Relaxed structures from a DFT study of interstitial Al at the C core of the basal 30° Shockley partial in SiC (P63mc)

They can include metastable forms and reference structures, such as a clean host or a free molecule. Learned potentials proposed many of the starting structures, and made any amorphous part.

The defect in the dipole's cell (AlC448Si448, charge +1), relaxed in r2SCAN:
897
Lattice="19.1785 -20.1684 -0.681 18.2296 20.1684 0.7312 0 0 12.3107" pbc="T T T"
Si 20.824 -2.201 0.137
C 15.36 -0.333 0.093
C 17.265 -17.958 0.192
Si 20.825 -17.331 0.194
C 20.88 -15.441 0.248
C 20.901 -5.354 0.245
Si 19.111 -4.732 0.235
C 19.058 -2.836 0.164
C 24.436 -2.8 0.187
Si 15.486 -2.225 0.205
Si 26.212 -2.136 0.198
C 15.548 -15.435 0.287
Si 19.106 -14.809 0.26
C 19.137 -12.914 0.292
C 24.491 -12.918 0.31
Si 15.582 -12.289 0.328
Si 20.919 -12.287 0.291
C 15.591 -10.404 0.329
C 20.931 -10.397 0.303
Si 17.368 -9.773 0.306
Si 22.711 -9.759 0.322
C 17.362 -7.879 0.289
C 22.707 -7.859 0.317
Si 15.582 -7.262 0.307
Si 20.92 -7.244 0.286
C 15.561 -5.374 0.282
Si 13.782 -4.752 0.328
Si 24.476 -4.695 0.279
C 13.73 -2.848 0.292
C 13.803 -12.903 0.368
Si 26.278 -12.297 0.353
C 10.256 -10.387 0.434
C 26.284 -10.398 0.379
Si 12.036 -9.773 0.383
Si 28.067 -9.765 0.444
C 12.033 -7.888 0.368
Si 10.256 -7.276 0.429
Si 26.285 -7.209 0.389
C 10.255 -5.396 0.446
C 26.283 -5.299 0.358
C 28.067 -7.855 0.473
Si 8.481 -4.774 0.52
Si 29.895 -4.698 0.542
Si 10.246 -2.303 0.506
C 10.215 -0.464 0.508
C 31.673 -5.352 0.594
C 8.485 -2.893 0.578
C 29.94 -2.802 0.603
C 3.223 -2.841 0.67
Si 5.002 -2.217 0.659
Si 31.753 -2.192 0.69
C 5.084 -0.32 0.746
Si 8.569 0.261 0.712
C 31.878 -0.298 0.837
Si 3.324 0.314 0.774
Si 35.416 0.321 0.838
Si 30.141 0.344 0.911
C 3.418 2.205 0.871
Si 7.002 2.812 0.935
C 8.792 2.149 0.981
C 30.2 2.243 1.027
Si 33.735 2.845 0.962
C 7.067 4.702 0.988
Si 5.281 5.351 0.96
Si 28.479 2.973 1.143
Si 10.668 5.309 1.095
Si 32.014 5.374 1.072
C 10.683 7.212 1.109
C 12.479 4.687 1.204
C 28.488 4.829 1.165
Si 26.709 5.423 1.242
C 26.707 7.301 1.235
Si 12.467 7.854 1.187
Si 28.486 7.907 1.177
C 12.462 9.749 1.206
Si 24.927 10.405 1.233
C 24.931 12.289 1.231
Si 12.472 12.923 1.244
Al 11.447 0.724 1.276
C 24.999 2.254 1.316
Si 12.595 2.846 1.29
C 17.864 4.723 1.348
C 23.182 4.755 1.321
Si 16.08 5.348 1.31
Si 21.406 5.374 1.339
C 16.05 7.241 1.27
C 21.384 7.266 1.307
Si 17.829 7.876 1.297
Si 23.155 7.9 1.285
C 17.817 9.763 1.288
C 23.15 9.78 1.269
Si 14.247 10.389 1.254
Si 19.597 10.4 1.292
C 14.252 12.288 1.278
C 19.603 12.293 1.302
Si 17.827 12.915 1.308
Si 23.16 12.913 1.276
C 17.852 14.804 1.341
C 23.177 14.798 1.308
Si 16.08 15.438 1.338
Si 21.411 15.434 1.342
Si 25.077 0.354 1.437
C 14.346 2.179 1.405
C 19.707 2.214 1.424
Si 17.923 2.834 1.418
Si 23.226 2.866 1.37
C 16.131 17.333 1.4
Si 17.92 17.964 1.419
C 23.347 -0.297 1.526
Si 19.811 0.318 1.531
C 17.999 19.859 1.496
C 18.06 -0.326 1.571
C 19.925 -17.959 1.719
Si 18.159 -17.329 1.739
C 16.399 -2.853 1.74
C 21.736 -2.823 1.697
Si 18.156 -2.216 1.69
Si 23.506 -2.181 1.69
Si 14.471 0.268 1.651
C 18.21 -15.44 1.794
Si 16.441 -14.806 1.825
Si 21.779 -14.81 1.797
C 21.812 -12.913 1.828
Si 18.248 -12.291 1.836
Si 23.597 -12.288 1.849
C 18.259 -10.403 1.842
Si 20.037 -9.768 1.839
C 20.033 -7.872 1.826
Si 18.251 -7.257 1.821
C 18.231 -5.368 1.786
C 23.585 -5.334 1.82
Si 16.448 -4.747 1.802
Si 21.787 -4.718 1.778
C 27.208 -2.721 1.816
C 16.468 -12.914 1.857
Si 12.922 -12.276 1.918
C 12.927 -10.398 1.912
C 23.607 -10.393 1.867
Si 14.704 -9.777 1.873
Si 25.39 -9.755 1.91
C 14.7 -7.888 1.856
C 25.388 -7.846 1.918
Si 12.922 -7.277 1.896
Si 23.598 -7.228 1.861
C 12.911 -5.396 1.887
Si 27.192 -4.653 1.903
Si 12.859 -2.271 1.875
Si 9.364 -9.772 1.982
C 9.364 -7.894 1.973
Si 7.59 -7.274 2.034
Si 28.965 -7.223 2.03
C 28.976 -5.319 2.049
Si 11.133 -4.789 1.984
C 11.106 -2.897 2.033
C 12.792 -0.43 1.956
C 7.598 -5.396 2.063
Si 5.835 -4.748 2.118
Si 29.052 -2.159 2.144
Si 32.581 -4.723 2.158
C 5.866 -2.855 2.181
C 32.631 -2.826 2.227
Si 7.644 -2.252 2.152
Si 2.346 -2.207 2.22
Si 34.429 -2.202 2.266
C 7.743 -0.354 2.266
C 2.419 -0.312 2.293
Si 0.662 0.319 2.315
Si 5.978 0.295 2.309
Si 27.636 0.551 2.348
C 34.517 -0.307 2.366
Si 32.759 0.329 2.402
C 6.099 2.186 2.446
Si 4.321 2.829 2.43
C 29.274 -0.293 2.455
C 32.841 2.219 2.496
C 4.38 4.72 2.485
Si 7.977 5.324 2.55
Si 9.713 2.761 2.599
Si 31.089 2.861 2.567
C 9.777 4.656 2.608
C 31.122 4.751 2.617
C 8 7.228 2.576
Si 9.785 7.854 2.642
C 27.619 2.37 2.706
Si 29.368 5.42 2.697
C 13.369 7.219 2.739
C 29.374 7.297 2.707
C 9.785 9.754 2.671
Si 11.567 10.393 2.736
C 11.573 2.077 2.788
Si 25.852 2.92 2.825
C 15.19 4.704 2.849
C 25.826 4.793 2.799
Si 13.4 5.324 2.775
Si 24.054 5.399 2.844
C 18.72 7.254 2.842
C 24.042 7.285 2.822
Si 15.155 7.863 2.797
Si 20.495 7.886 2.843
Si 25.817 7.906 2.78
C 15.141 9.753 2.799
C 20.485 9.771 2.829
C 25.815 9.782 2.764
Si 16.925 10.393 2.825
Si 22.263 10.405 2.812
C 11.569 12.298 2.767
C 16.931 12.289 2.841
C 22.268 12.294 2.817
Si 15.152 12.914 2.828
Si 20.495 12.916 2.842
C 22.359 2.23 2.928
Si 15.256 2.817 2.939
Si 20.582 2.847 2.948
C 20.528 4.736 2.889
Si 18.749 5.361 2.881
C 15.177 14.806 2.861
C 20.517 14.803 2.874
Si 18.748 15.436 2.889
C 18.794 17.33 2.947
C 26.056 -0.246 2.991
Si 22.453 0.335 3.045
C 17.046 2.2 2.968
C 20.707 -0.312 3.09
Si 17.185 0.301 3.1
C 19.06 -2.838 3.242
Si 20.823 -2.201 3.215
C 15.459 -0.348 3.158
C 17.264 -17.957 3.269
Si 20.822 -17.33 3.272
C 20.879 -15.44 3.326
Si 19.105 -14.808 3.338
C 20.902 -5.355 3.324
Si 19.112 -4.733 3.313
C 24.451 -2.787 3.263
Si 15.519 -2.242 3.28
Si 26.239 -2.116 3.281
C 15.548 -15.435 3.364
C 13.804 -12.904 3.446
C 19.136 -12.914 3.37
C 24.494 -12.92 3.388
Si 15.583 -12.291 3.405
Si 20.919 -12.288 3.369
Si 26.281 -12.302 3.432
C 15.593 -10.408 3.405
C 20.931 -10.398 3.381
Si 17.371 -9.777 3.383
Si 22.711 -9.761 3.4
C 12.035 -7.899 3.445
C 17.369 -7.886 3.366
C 22.707 -7.862 3.395
Si 15.592 -7.275 3.385
Si 20.921 -7.245 3.364
C 15.581 -5.393 3.359
C 26.285 -5.299 3.434
Si 13.804 -4.79 3.409
Si 24.482 -4.689 3.356
C 13.78 -2.912 3.377
C 10.255 -10.389 3.513
C 26.285 -10.401 3.457
Si 12.037 -9.78 3.459
Si 28.068 -9.765 3.521
C 28.067 -7.856 3.549
Si 10.253 -7.298 3.503
Si 26.285 -7.209 3.466
C 10.25 -5.43 3.521
Si 11.883 0.097 3.513
Si 8.479 -4.795 3.603
Si 29.894 -4.7 3.624
Si 10.243 -2.351 3.643
C 31.672 -5.353 3.673
C 8.479 -2.914 3.67
C 3.214 -2.844 3.745
C 29.936 -2.804 3.693
Si 4.988 -2.22 3.734
Si 31.747 -2.187 3.774
C 5.053 -0.323 3.814
Si 3.307 0.314 3.844
C 31.858 -0.294 3.933
Si 8.591 0.256 3.866
Si 35.417 0.321 3.915
C 3.413 2.205 3.949
Si 30.101 0.353 4.006
Si 7.014 2.807 4.019
Si 33.734 2.846 4.039
Si 5.286 5.348 4.039
C 8.806 2.139 4.077
C 30.203 2.241 4.111
C 7.073 4.697 4.068
Si 32.014 5.374 4.149
C 10.23 -0.521 4.231
Si 28.473 2.929 4.23
C 28.484 4.804 4.247
Si 10.689 5.297 4.179
C 10.688 7.207 4.187
C 12.492 4.654 4.282
Si 26.711 5.417 4.32
C 16.051 7.241 4.347
C 26.707 7.297 4.313
Si 12.469 7.852 4.265
Si 28.485 7.907 4.255
C 12.463 9.749 4.282
C 23.149 9.779 4.346
Si 14.248 10.388 4.332
Si 24.926 10.402 4.311
C 24.93 12.285 4.31
Si 12.472 12.922 4.321
C 24.999 2.263 4.39
Si 12.556 2.762 4.386
Si 23.226 2.867 4.446
C 17.866 4.723 4.427
C 23.181 4.755 4.398
Si 16.082 5.347 4.39
Si 21.405 5.374 4.416
C 21.383 7.266 4.384
Si 17.829 7.875 4.374
Si 23.153 7.899 4.362
C 17.817 9.763 4.366
Si 19.597 10.399 4.369
C 14.252 12.287 4.356
C 19.603 12.292 4.38
Si 17.827 12.914 4.386
Si 23.158 12.91 4.353
C 17.852 14.803 4.418
C 23.173 14.794 4.384
Si 16.08 15.437 4.416
Si 21.407 15.432 4.419
Si 25.116 0.371 4.499
C 14.364 2.165 4.473
C 19.712 2.214 4.503
Si 17.928 2.834 4.498
C 16.131 17.332 4.477
Si 17.919 17.963 4.496
C 23.366 -0.288 4.588
Si 19.821 0.318 4.617
C 17.998 19.859 4.574
C 18.078 -0.325 4.661
Si 14.595 0.27 4.681
C 19.923 -17.959 4.797
Si 18.158 -17.329 4.817
C 16.412 -2.857 4.825
C 21.739 -2.82 4.773
Si 18.167 -2.216 4.772
Si 23.511 -2.173 4.763
C 18.209 -15.44 4.872
Si 16.44 -14.806 4.904
Si 21.779 -14.809 4.874
C 16.467 -12.914 4.936
C 21.812 -12.912 4.906
Si 18.248 -12.292 4.915
Si 23.599 -12.29 4.926
C 18.26 -10.405 4.921
C 23.608 -10.394 4.945
Si 20.038 -9.769 4.918
C 14.711 -7.902 4.934
C 20.035 -7.874 4.905
Si 18.253 -7.259 4.9
Si 23.599 -7.229 4.936
C 18.235 -5.371 4.866
C 23.586 -5.334 4.895
Si 16.454 -4.753 4.882
Si 21.789 -4.717 4.855
C 27.199 -2.731 4.897
Si 12.911 -2.328 4.926
C 12.925 -0.429 4.871
Si 12.922 -12.277 4.996
C 12.928 -10.4 4.992
Si 14.709 -9.784 4.951
Si 25.391 -9.756 4.987
C 25.389 -7.846 4.995
Si 12.934 -7.303 4.974
C 12.936 -5.439 4.965
Si 11.162 -4.858 5.044
Si 27.19 -4.657 4.981
Si 9.364 -9.774 5.063
C 9.364 -7.895 5.056
Si 7.588 -7.278 5.114
Si 28.965 -7.225 5.107
C 7.592 -5.403 5.142
C 28.974 -5.322 5.128
C 11.185 -3.026 5.064
Si 5.828 -4.755 5.195
Si 32.583 -4.724 5.235
Si 7.603 -2.253 5.22
Si 29.023 -2.147 5.223
C 5.843 -2.866 5.255
C 32.636 -2.829 5.303
Si 2.345 -2.208 5.299
Si 34.432 -2.202 5.343
C 7.614 -0.355 5.314
C 2.418 -0.312 5.374
C 34.525 -0.307 5.441
Si 0.66 0.318 5.395
Si 5.918 0.302 5.376
C 29.161 -0.262 5.516
Si 32.771 0.33 5.471
C 6.091 2.189 5.521
Si 4.319 2.834 5.507
C 32.845 2.22 5.574
Si 31.093 2.864 5.642
C 4.38 4.722 5.562
Si 7.993 5.314 5.627
Si 9.791 2.739 5.669
C 9.793 4.65 5.685
C 31.123 4.752 5.694
C 8.004 7.223 5.654
Si 9.787 7.852 5.719
C 9.785 9.754 5.748
C 27.59 2.374 5.78
Si 13.396 5.321 5.845
Si 29.369 5.421 5.766
C 13.37 7.22 5.814
C 29.375 7.298 5.782
C 25.814 9.781 5.842
Si 11.568 10.392 5.813
C 11.569 12.297 5.844
C 11.642 2.134 5.901
Si 25.837 2.93 5.901
C 15.19 4.705 5.926
C 25.82 4.8 5.879
Si 24.051 5.402 5.922
C 18.72 7.254 5.921
C 24.04 7.286 5.899
Si 15.153 7.863 5.874
Si 20.494 7.885 5.921
Si 25.816 7.905 5.857
C 15.142 9.754 5.876
C 20.485 9.771 5.907
Si 16.925 10.392 5.902
Si 22.262 10.404 5.89
C 16.931 12.288 5.919
C 22.268 12.293 5.895
Si 15.153 12.914 5.905
Si 20.495 12.915 5.92
C 15.179 14.805 5.938
C 10.252 -0.53 5.954
C 25.949 -0.284 6.048
C 17.046 2.201 6.046
C 22.363 2.231 6.008
Si 15.252 2.818 6.013
Si 20.583 2.848 6.028
C 20.528 4.736 5.968
Si 18.748 5.36 5.96
C 20.517 14.802 5.953
Si 18.748 15.436 5.968
C 18.793 17.33 6.026
Si 22.466 0.336 6.118
Si 27.591 0.556 6.142
C 15.46 -0.345 6.243
C 20.719 -0.311 6.173
Si 11.89 0.245 6.213
Si 17.191 0.304 6.187
C 17.264 -17.957 6.348
Si 20.822 -17.33 6.349
C 19.065 -2.837 6.325
C 24.435 -2.799 6.342
Si 20.829 -2.2 6.295
C 15.548 -15.435 6.443
C 20.879 -15.44 6.403
Si 19.105 -14.808 6.416
C 19.137 -12.914 6.448
Si 20.92 -12.288 6.447
C 17.369 -7.886 6.445
Si 20.922 -7.245 6.442
C 15.58 -5.391 6.439
C 20.904 -5.354 6.402
Si 19.115 -4.733 6.392
Si 24.476 -4.695 6.434
Si 15.528 -2.239 6.361
Si 26.211 -2.136 6.353
C 13.803 -12.904 6.525
C 24.497 -12.924 6.465
Si 15.582 -12.291 6.485
Si 26.283 -12.303 6.507
C 15.593 -10.407 6.487
C 20.931 -10.398 6.459
C 26.285 -10.401 6.534
Si 12.036 -9.78 6.54
Si 17.371 -9.777 6.462
Si 22.712 -9.76 6.477
C 12.034 -7.899 6.525
C 22.708 -7.86 6.473
Si 15.591 -7.274 6.463
Si 26.285 -7.209 6.544
C 26.282 -5.299 6.513
Si 13.803 -4.789 6.485
C 13.785 -2.904 6.455
Si 10.261 -2.336 6.528
C 10.255 -10.39 6.592
Si 28.068 -9.765 6.598
C 28.067 -7.856 6.627
Si 10.254 -7.292 6.588
C 10.252 -5.421 6.599
C 31.673 -5.352 6.749
Si 8.482 -4.786 6.669
Si 29.895 -4.699 6.697
C 8.492 -2.904 6.712
C 3.214 -2.844 6.826
C 29.94 -2.802 6.758
Si 4.988 -2.22 6.814
Si 31.753 -2.192 6.845
Si 8.654 0.242 6.767
C 5.049 -0.325 6.901
Si 3.305 0.314 6.931
C 31.878 -0.298 6.993
Si 35.415 0.321 6.995
C 3.412 2.205 7.025
Si 30.141 0.344 7.066
C 8.842 2.115 7.129
Si 7.036 2.791 7.085
Si 33.734 2.845 7.118
C 7.083 4.687 7.142
Si 5.292 5.343 7.114
C 30.2 2.243 7.182
Si 32.013 5.374 7.228
Si 28.479 2.973 7.299
C 28.488 4.829 7.321
Si 10.693 5.304 7.255
C 10.686 7.213 7.265
Si 12.469 7.851 7.343
Si 28.486 7.905 7.334
Si 12.548 2.81 7.442
C 12.498 4.692 7.372
Si 26.709 5.422 7.398
C 16.048 7.241 7.426
C 26.706 7.3 7.391
Si 23.154 7.899 7.441
C 12.464 9.749 7.36
C 17.816 9.763 7.444
C 23.149 9.779 7.425
Si 14.248 10.388 7.409
Si 19.596 10.399 7.447
Si 24.926 10.402 7.39
C 14.253 12.288 7.433
C 24.93 12.286 7.391
Si 12.472 12.923 7.398
Si 23.158 12.91 7.433
C 24.999 2.254 7.472
Si 23.226 2.866 7.528
C 17.863 4.723 7.506
C 23.182 4.755 7.477
Si 16.077 5.346 7.468
Si 21.405 5.374 7.495
C 21.383 7.266 7.463
Si 17.828 7.875 7.452
C 19.603 12.292 7.458
Si 17.827 12.914 7.464
C 17.852 14.803 7.497
C 23.174 14.794 7.466
Si 16.08 15.437 7.494
Si 21.408 15.431 7.498
Si 25.078 0.354 7.595
C 14.354 2.186 7.551
C 19.707 2.215 7.582
Si 17.921 2.835 7.578
C 16.13 17.332 7.557
Si 17.918 17.963 7.575
C 12.78 -0.383 7.735
C 18.071 -0.324 7.744
C 23.348 -0.296 7.686
Si 14.521 0.291 7.725
Si 19.818 0.319 7.698
C 17.995 19.859 7.654
Si 23.507 -2.181 7.848
C 19.924 -17.959 7.875
Si 18.159 -17.329 7.895
C 18.209 -15.439 7.949
C 18.234 -5.368 7.944
Si 21.787 -4.718 7.935
C 16.409 -2.852 7.906
C 21.736 -2.823 7.856
Si 18.165 -2.214 7.853
Si 16.441 -14.806 7.982
Si 21.781 -14.811 7.95
C 16.468 -12.913 8.014
C 21.813 -12.914 7.983
Si 18.248 -12.291 7.993
Si 23.599 -12.289 8.002
C 18.26 -10.403 7.999
C 23.608 -10.394 8.021
Si 14.703 -9.776 8.029
Si 20.038 -9.768 7.995
C 14.699 -7.887 8.011
C 20.034 -7.873 7.983
Si 18.252 -7.257 7.978
Si 23.599 -7.228 8.016
C 12.906 -5.395 8.038
C 23.585 -5.334 7.976
Si 16.452 -4.748 7.961
C 27.208 -2.721 7.972
Si 12.867 -2.268 7.961
Si 12.922 -12.276 8.075
C 12.927 -10.398 8.071
Si 9.364 -9.77 8.141
Si 25.39 -9.755 8.063
C 9.364 -7.891 8.136
C 25.388 -7.846 8.072
Si 12.918 -7.277 8.051
Si 11.131 -4.77 8.114
Si 27.192 -4.653 8.058
C 11.104 -2.855 8.116
Si 7.591 -7.269 8.192
Si 28.965 -7.223 8.184
C 7.601 -5.389 8.219
C 28.976 -5.318 8.204
Si 5.837 -4.747 8.271
Si 32.581 -4.723 8.313
C 5.87 -2.854 8.327
Si 7.648 -2.248 8.281
Si 29.052 -2.159 8.299
C 7.755 -0.355 8.336
C 32.631 -2.826 8.383
Si 2.345 -2.208 8.377
Si 34.429 -2.202 8.423
Si 5.986 0.293 8.424
C 2.415 -0.312 8.454
C 34.517 -0.307 8.522
Si 0.66 0.319 8.474
Si 27.637 0.551 8.504
C 29.274 -0.293 8.611
Si 32.759 0.329 8.558
C 6.105 2.182 8.588
Si 4.325 2.827 8.579
C 4.383 4.718 8.637
C 32.841 2.219 8.652
Si 9.776 2.74 8.732
Si 31.089 2.861 8.723
Si 7.99 5.318 8.702
C 8.002 7.226 8.732
C 9.786 4.652 8.759
C 31.122 4.751 8.773
Si 9.786 7.856 8.794
C 9.785 9.757 8.826
C 27.619 2.37 8.862
Si 13.391 5.329 8.927
Si 29.368 5.42 8.853
C 13.37 7.227 8.899
C 29.374 7.297 8.864
Si 25.817 7.907 8.936
C 25.815 9.782 8.921
Si 11.568 10.393 8.89
C 11.569 12.298 8.922
C 11.632 2.162 8.951
Si 25.852 2.92 8.981
C 15.184 4.708 9.008
C 20.526 4.736 9.046
C 25.826 4.793 8.955
Si 18.747 5.361 9.038
Si 24.054 5.399 9
C 18.719 7.254 8.999
C 24.042 7.285 8.977
Si 15.153 7.865 8.953
Si 20.494 7.886 8.999
C 15.142 9.755 8.954
C 20.485 9.771 8.985
Si 16.925 10.393 8.98
Si 22.262 10.405 8.968
C 16.931 12.289 8.997
C 22.268 12.294 8.974
Si 15.152 12.915 8.983
Si 20.495 12.916 8.998
C 15.177 14.806 9.017
C 20.517 14.803 9.031
Si 18.748 15.436 9.046
C 26.057 -0.246 9.147
Si 11.873 0.283 9.13
C 17.032 2.202 9.127
C 22.357 2.231 9.086
Si 15.236 2.82 9.092
Si 20.579 2.848 9.106
C 18.794 17.33 9.104
Si 22.452 0.336 9.205
C 15.393 -0.333 9.305
C 20.705 -0.312 9.255
Si 17.149 0.305 9.256
C 17.265 -17.957 9.425
Si 20.826 -17.332 9.425
C 19.058 -2.836 9.405
C 24.452 -2.787 9.419
Si 15.499 -2.227 9.429
Si 20.822 -2.2 9.375
Si 26.24 -2.117 9.437
C 15.549 -15.435 9.52
C 20.88 -15.441 9.48
Si 19.106 -14.809 9.493
C 19.137 -12.914 9.526
C 24.492 -12.918 9.543
Si 20.92 -12.288 9.524
C 20.931 -10.397 9.536
Si 17.369 -9.774 9.539
C 17.364 -7.881 9.522
Si 15.586 -7.266 9.54
Si 20.92 -7.244 9.52
C 15.569 -5.381 9.514
C 20.901 -5.354 9.481
Si 19.111 -4.731 9.472
Si 24.482 -4.689 9.512
C 13.752 -2.881 9.503
C 13.804 -12.903 9.602
Si 15.582 -12.289 9.561
Si 26.279 -12.299 9.583
C 15.592 -10.403 9.563
C 26.285 -10.399 9.611
Si 12.035 -9.772 9.617
Si 22.711 -9.761 9.555
C 12.033 -7.887 9.602
C 22.707 -7.861 9.55
Si 26.285 -7.209 9.621
C 26.285 -5.299 9.589
Si 13.791 -4.767 9.554
C 10.256 -10.385 9.67
Si 28.067 -9.764 9.675
C 28.067 -7.855 9.705
Si 10.256 -7.272 9.659
C 10.256 -5.39 9.671
Si 10.254 -2.268 9.713
C 31.672 -5.352 9.828
Si 8.487 -4.764 9.752
Si 29.894 -4.7 9.779
C 8.496 -2.874 9.805
C 29.936 -2.804 9.849
C 10.284 -0.374 9.796
C 3.223 -2.841 9.9
Si 5.002 -2.217 9.886
Si 31.747 -2.187 9.93
Si 8.587 0.287 9.917
C 5.081 -0.322 9.956
Si 3.323 0.314 9.996
C 31.858 -0.294 10.089
Si 35.418 0.321 10.072
C 3.418 2.204 10.1
Si 30.101 0.352 10.162
C 8.79 2.161 10.2
Si 7.008 2.817 10.158
Si 33.735 2.846 10.195
C 7.068 4.705 10.218
Si 5.283 5.352 10.191
C 30.203 2.241 10.266
Si 10.683 5.308 10.329
Si 32.015 5.375 10.305
C 10.684 7.216 10.342
Si 28.473 2.929 10.386
C 28.484 4.805 10.403
Si 12.467 7.857 10.42
Si 28.486 7.909 10.411
C 12.462 9.752 10.438
C 24.999 2.263 10.546
Si 12.518 2.79 10.512
C 12.484 4.681 10.457
Si 16.078 5.347 10.545
Si 26.711 5.418 10.476
C 16.05 7.242 10.504
C 21.383 7.267 10.54
C 26.708 7.298 10.468
Si 17.828 7.876 10.53
Si 23.154 7.9 10.518
C 17.817 9.764 10.522
C 23.15 9.78 10.502
Si 14.248 10.39 10.487
Si 19.597 10.4 10.525
Si 24.927 10.405 10.467
C 14.252 12.288 10.511
C 19.603 12.293 10.536
C 24.931 12.29 10.467
Si 12.472 12.923 10.476
Si 17.827 12.915 10.542
Si 23.159 12.914 10.509
C 23.177 14.798 10.54
C 14.328 2.189 10.641
Si 23.226 2.868 10.602
C 17.862 4.722 10.584
C 23.181 4.756 10.554
Si 21.406 5.375 10.572
C 17.852 14.804 10.575
Si 16.08 15.437 10.572
Si 21.411 15.434 10.574
C 16.131 17.332 10.633
C 23.367 -0.288 10.744
Si 25.117 0.371 10.654
C 19.703 2.214 10.66
Si 17.917 2.833 10.654
Si 17.92 17.964 10.653
C 17.999 19.859 10.732
C 12.769 -0.384 10.756
C 18.039 -0.323 10.818
Si 14.471 0.294 10.83
Si 19.799 0.318 10.773
C 21.74 -2.82 10.93
Si 18.148 -2.213 10.929
Si 23.511 -2.173 10.919
C 19.927 -17.96 10.952
Si 18.16 -17.33 10.972
C 18.21 -15.44 11.027
Si 21.778 -14.809 11.029
C 18.225 -5.365 11.021
Si 16.441 -4.741 11.038
Si 21.789 -4.717 11.011
C 16.385 -2.844 10.981
Si 12.86 -2.256 11.035
Si 16.441 -14.806 11.059
C 16.468 -12.913 11.091
C 21.812 -12.912 11.061
Si 18.248 -12.29 11.07
Si 23.597 -12.287 11.08
C 12.927 -10.394 11.147
C 18.258 -10.402 11.076
C 23.607 -10.392 11.1
Si 14.704 -9.774 11.106
Si 20.037 -9.767 11.073
Si 25.39 -9.755 11.142
C 14.7 -7.886 11.088
C 20.031 -7.871 11.06
C 25.389 -7.845 11.15
Si 12.923 -7.272 11.129
Si 18.248 -7.254 11.055
Si 23.599 -7.228 11.092
C 12.913 -5.391 11.116
C 23.586 -5.334 11.05
Si 27.19 -4.657 11.136
C 27.199 -2.731 11.053
Si 12.922 -12.273 11.151
Si 9.366 -9.764 11.217
C 9.367 -7.88 11.209
Si 11.139 -4.781 11.202
C 11.12 -2.905 11.228
Si 7.592 -7.266 11.266
Si 28.965 -7.224 11.263
C 7.6 -5.386 11.293
C 28.974 -5.322 11.283
Si 5.835 -4.745 11.349
Si 32.582 -4.724 11.39
C 5.864 -2.855 11.409
Si 7.632 -2.235 11.374
Si 29.023 -2.147 11.378
C 7.685 -0.337 11.45
Si 11.132 0.117 11.368
C 32.636 -2.829 11.458
Si 2.353 -2.207 11.454
Si 34.432 -2.202 11.499
C 2.433 -0.311 11.528
Si 5.956 0.303 11.517
C 34.524 -0.307 11.597
Si 0.669 0.318 11.55
Si 32.771 0.33 11.627
C 29.161 -0.262 11.672
C 6.094 2.194 11.67
C 32.845 2.22 11.729
Si 4.32 2.834 11.659
C 4.379 4.724 11.716
Si 9.698 2.787 11.8
Si 31.093 2.864 11.797
C 9.764 4.675 11.836
C 31.124 4.752 11.849
Si 7.971 5.333 11.779
C 7.996 7.234 11.809
C 27.59 2.374 11.935
Si 29.369 5.422 11.921
C 29.375 7.299 11.938
Si 9.783 7.857 11.872
C 9.784 9.757 11.904
C 11.501 2.076 11.973
C 25.821 4.8 12.034
Si 13.396 5.335 11.988
C 13.37 7.228 11.974
Si 15.154 7.866 12.03
Si 25.818 7.908 12.012
C 15.142 9.756 12.032
C 25.817 9.785 11.997
Si 11.567 10.394 11.969
Si 22.263 10.406 12.046
C 11.569 12.298 12
Si 25.838 2.931 12.056
C 15.184 4.708 12.085
C 20.528 4.736 12.122
Si 18.748 5.361 12.114
Si 24.051 5.403 12.077
C 18.721 7.254 12.076
C 24.041 7.288 12.055
Si 20.495 7.886 12.076
C 20.486 9.772 12.062
Si 16.925 10.394 12.058
C 16.931 12.289 12.074
C 22.269 12.295 12.05
Si 15.152 12.914 12.061
Si 20.496 12.917 12.075
C 15.178 14.805 12.094
C 20.519 14.804 12.108
Si 18.75 15.437 12.123
C 25.95 -0.284 12.203
C 17.03 2.201 12.204
C 22.361 2.23 12.162
Si 15.241 2.818 12.162
Si 20.581 2.847 12.182
C 18.798 17.331 12.181
C 20.711 -0.313 12.321
Si 17.13 0.304 12.341
Si 22.462 0.335 12.269
Si 27.591 0.556 12.297
